Calculations on Ta (space group Im-3m) (+4.5% shear strain between [110] and [001]) with r²SCAN (remark: doubtful) yield an E(ε) − E(0) of 8.441 meV/atom.
With MACE-MPA-0 (machine-learned potential), we obtain for Mn3ZnS2Te2 (space group Pm) (+2.4% shear, axes [001] and [010]) (remark: doubtful) an E(ε) − E(0) of 0.443 meV/atom and a shearing stress (τ) of 0.224 GPa.
With HSE, we obtain for PbCdSn2Se4 (space group P2/m) (-0.75% uniaxial strain along [100]) an E(ε) − E(0) of 0.291 meV/atom and a longitudinal stress in uniaxial tension (+) or compression (−) of -0.406 GPa.
With r²SCAN, we obtain for SrCdBiF (space group P4/nmm) (+1% uniaxial strain parallel to [110]) an E(ε) − E(0) of 0.309 meV/atom and a longitudinal stress in uniaxial tension (+) or compression (−) of 0.401 GPa.
Calculations on MgHgZn2Te4 (space group P3m1) (-3% biaxial strain in (0001), no Poisson relaxation) with PET-OMat-S (machine-learned potential) yield an E(ε) − E(0) of 17.16 meV/atom and a mean in-plane stress σ_∥ (positive = tensile) of -2.975 GPa.
With r²SCAN, we obtain for CaMg2P2 (space group P-3m1) (-3.6% axial strain along [0001] at fixed cross-section) an E(ε) − E(0) of 9.880 meV/atom and a longitudinal stress in uniaxial tension (+) or compression (−) of -4.109 GPa.
Calculations on NaCl-type SrS (+1.6% uniaxial strain parallel to [111]) with r²SCAN yield an E(ε) − E(0) of 1.476 meV/atom and a longitudinal stress in uniaxial tension (+) or compression (−) of 1.153 GPa.
Calculations on RbCdYBr5Cl (space group P1) (+1% uniaxial strain parallel to [001]) with r²SCAN yield an E(ε) − E(0) of 0.076 meV/atom and a longitudinal stress in uniaxial tension (+) or compression (−) of 0.067 GPa.
With PET-OMat-S (machine-learned potential), we obtain for AlN (+4.5% shear, axes [1-100] and [11-20]) an E(ε) − E(0) of 8.333 meV/atom and a shearing stress (τ) of 5.570 GPa.
Calculations on bromellite (BeO) ((10-10) biaxial strain, ε = +2%) with MS-B86bl yield an E(ε) − E(0) of 7.886 meV/atom and a mean in-plane stress σ_∥ (positive = tensile) of 9.088 GPa.
With WC, we obtain for CdHgSTe (space group Pmm2) ((001) biaxial strain, ε = -0.8%) an E(ε) − E(0) of 0.477 meV/atom and a mean in-plane stress σ_∥ (positive = tensile) of -0.321 GPa.
Calculations on zinc-blende BP (space group F-43m) (-2.4% axial strain along [001] at fixed cross-section) with GGA-PBEsol yield an E(ε) − E(0) of 7.321 meV/atom and a longitudinal stress in uniaxial tension (+) or compression (−) of -8.530 GPa.
With r2SCAN+SOC, we obtain for chalcopyrite CuInTe2 (-3% axial strain along [100] at fixed cross-section) an E(ε) − E(0) of 5.857 meV/atom and a longitudinal stress in uniaxial tension (+) or compression (−) of -2.096 GPa.
Calculations on BaAg2SiSe4 (space group I-42m) ((001) biaxial strain, ε = +0.5%) with LDA yield an E(ε) − E(0) of 0.355 meV/atom and a mean in-plane stress σ_∥ (positive = tensile) of 0.479 GPa.
Calculations on SrCaGe2Se4 (space group P2/m) ((001) biaxial strain, ε = -2.4%) with r2SCAN+rVV10 yield an E(ε) − E(0) of 8.378 meV/atom and a mean in-plane stress σ_∥ (positive = tensile) of -2.268 GPa.
Calculations on ordered ZnS0.2Se0.8 (space group R3m) ((11-20) biaxial strain, ε = +2.4%) with GGA-PBEsol yield an E(ε) − E(0) of 9.606 meV/atom and a mean in-plane stress σ_∥ (positive = tensile) of 2.902 GPa.